Computed values

Formula, Space group, Theory, Effective mass of electrons [m₀]
SrAlInSnO6, R3, DFT (LDA), 0.35
Be4Mg2S3Se3, "P3m1, #156", DFT-PBEsol, 0.65